Ni5O8 (C2/m, no. 12), (100)-oriented surface, 13.5 Å film by vdW-DF2 (remark: not the ground state) -> ionization potential 5.4 eV
geikielite (MgTiO3) (R-3, no. 148), ruthenium dopant on a titanium site (RuTi), 1 in 14 by HSE06 -> substitution energy 7.2 eV